Simulation summary

compound	space group	functional	dE_g/dP [meV/GPa]	calculated V(dE_g/dV) [eV]	calculated derivative of the smallest direct gap with respect to ln V [eV]	K [GPa]
OsSbSe	P21/c	r²SCAN	13.1	-1.91	-2.23	146